Computed values

Cl at infinite dilution in ZnHf$_{4}$N$_{3}$ [P6$_{3}$/mmc] was studied in DFT-r2SCAN, where its solution energy of Cl on the N site equals 1.38 eV, its solution energy of Cl on the N site at saturation equals 3.97 eV and its relaxation volume of Cl on the N site equals 7.8 Å3.
Cl at infinite dilution in eta-Ta$_{2}$N$_{3}$ was studied in DFT-r2SCAN, where its solution energy of Cl on the N site equals 1.44 eV, its solution energy of Cl on the N site at saturation equals 3.01 eV and its relaxation volume of Cl on the N site equals 10.0 Å3.
Cl at infinite dilution in Hf$_{11}$N$_{12}$ [P$\bar{1}$] was studied in DFT-r2SCAN, where its solution energy of Cl on the N site equals 1.57 eV, its solution energy of Cl on the N site at saturation equals 4.12 eV and its relaxation volume of Cl on the N site equals 5.4 Å3.
Cl at infinite dilution in AlTi$_{3}$N$_{4}$ [Pm$\bar{3}$m] was studied in DFT-r2SCAN, where its solution energy of Cl on the N site equals 1.45 eV, its solution energy of Cl on the N site at saturation equals 3.72 eV and its relaxation volume of Cl on the N site equals 13.2 Å3.